Simulation summary

compound  space group  system  functional  result  measured
Ge9 Si1  I4̄m2, #119  In-for-Si substitution, 1/5 substitution  PBEsol  length of lattice vector a 4.008 Å; cell length c 28.32 Å; average bond length at the dopant site (4 nearest neighbors) 2.575 Å; volumetric strain based on volume per atom 1.201 %  -
CdHg4ZnSe6  Cm  -  PBEsol  length of lattice vector a 7.394 Å; lattice constant b 12.80 Å; cell length c 7.399 Å; mass density 7.313 g/cm³; nearest-neighbor distance averaged over all atoms 2.560 Å; cell angle beta (conventional cell) 109.4 deg  -
Al2 Ga1 In2 Sb5  Cm, #8  -  r2SCAN  length of lattice vector a 14.81 Å; lattice constant b 4.467 Å; cell length c 10.95 Å; cell angle beta (conventional cell) 119.5 deg  -
Ni5 Pt3 Si8  Pm, #6  Pd-for-Ni substitution (site 2 of 5), with 10% palladium  PBE  length of lattice vector a 5.372 Å; lattice constant b 3.479 Å; cell length c 11.68 Å; average bond length at the dopant site (10 nearest neighbors) 2.629 Å; volumetric strain based on volume per atom 1.335 %  -
Al5 As3 P1 Sb1  P1, #1  -  PBEsol  length of lattice vector a 4.056 Å; lattice constant b 5.716 Å; cell length c 10.74 Å  -
Al2 Ga1 Sb3  P3m1, #156  -  r2SCAN  length of lattice vector a 4.364 Å; cell length c 10.67 Å  -
TiO2  I4/m  Nb substituting for Ti, 1 in 12  PBEsol  length of lattice vector a 8.661 Å; cell length c 3.798 Å; average bond length at the dopant site (4 nearest neighbors) 1.901 Å; volumetric strain based on volume per atom 0.906 %  -
Ge1 O2  C2/m, #12  vanadium-for-Ge substitution (5-fold site), 1/12 substitution  PBE  length of lattice vector a 11.38 Å; lattice constant b 3.737 Å; cell length c 6.658 Å; average bond length at the dopant site (5 nearest neighbors) 1.886 Å; volumetric strain based on volume per atom 0.492 %  -
Mo1 S2 Se2 W1  P6̄m2, #187  vanadium-for-W substitution, 1/4 substitution  rev-vdW-DF2  length of lattice vector a 3.240 Å; cell length c 12.53 Å; average bond length at the dopant site (6 nearest neighbors) 2.379 Å; volumetric strain based on volume per atom -1.154 %  -
Al1 As2 B1  R3m, #160  -  PBE  length of lattice vector a 3.718 Å; cell length c 18.74 Å; mass density 4.166 g/cm³; nearest-neighbor distance averaged over all atoms 2.199 Å; minimum interatomic distance 2.087 Å  -
Ge1 Sn7  P4̄3m, #215  P-for-Ge substitution, 1/4 substitution  PBE  length of lattice vector a 6.549 Å; average bond length at the dopant site (4 nearest neighbors) 2.702 Å; volumetric strain based on volume per atom 0.051 %  -
Mo3 Si1  Fm3̄m, #225  Al-for-Si substitution, 1/8 substitution  r2SCAN  length of lattice vector a 6.189 Å; average bond length at the dopant site (8 nearest neighbors) 2.703 Å; volumetric strain based on volume per atom 0.562 %  -
Ni2GeSi  P21/m  -  PBE  length of lattice vector a 5.289 Å; lattice constant b 3.408 Å; cell length c 5.766 Å  -
Hf3 O8 Zr1  Pmm2, #25  -  PBEsol  length of lattice vector a 3.570 Å; lattice constant b 7.139 Å; cell length c 5.152 Å  -
Fe2Co3Ni3  Fmmm  Al substituting for Ni (next to 6 Co, 4 Fe and 2 Ni), 8.33% Al  PBEsol  length of lattice vector a 6.970 Å; lattice constant b 6.932 Å; cell length c 7.058 Å; average bond length at the dopant site (12 nearest neighbors) 2.499 Å; volumetric strain based on volume per atom 0.684 %  -
chalcopyrite CuGaSe₂  I4̄2d, #122  -  PBEsol  length of lattice vector a 5.594 Å; cell length c 11.10 Å  a = 5.61 Å (chalcopyrite, 300 K)
Ga1 In2 N3  Pm, #6  -  PBEsol  length of lattice vector a 5.926 Å; lattice constant b 3.398 Å; cell length c 8.365 Å  -
Ge1 N4 Si2  R3m, #160  -  PBE  length of lattice vector a 5.620 Å; cell length c 13.84 Å; mass density 4.864 g/cm³; nearest-neighbor distance averaged over all atoms 1.859 Å; Si–neighbour distance averaged over the 4 closest atoms 1.876 Å  -
Hf3Sb  P63/mmc  -  PBE  length of lattice vector a 6.218 Å; cell length c 5.154 Å  -
Pt3 S1 Se7 Ti1  Pm, #6  -  r2SCAN+D3(BJ)  length of lattice vector a 6.205 Å; lattice constant b 3.645 Å; cell length c 11.41 Å  -
Pd1 Se1 Te1  P3m1, #156  -  r2SCAN  length of lattice vector a 3.923 Å; cell length c 5.075 Å; mass density 7.686 g/cm³; nearest-neighbor distance averaged over all atoms 2.617 Å; minimum interatomic distance 2.594 Å  -
pyrite-type NiS₂  Pa3̄, #205  P-for-S substitution, 1/16 substitution  PBEsol  length of lattice vector a 5.514 Å; average bond length at the dopant site (4 nearest neighbors) 2.248 Å; volumetric strain based on volume per atom -0.342 %  -
nevskite (BiSe)  P-3m1  N substituting for Se (site 1 of 3), 1 in 18  PBE+D3(BJ)  length of lattice vector a 4.150 Å; cell length c 22.86 Å; average bond length at the dopant site (3 nearest neighbors) 2.284 Å; volumetric strain based on volume per atom -2.136 %  -
fcc Tc  -  -  PBE  length of lattice vector a 3.868 Å  -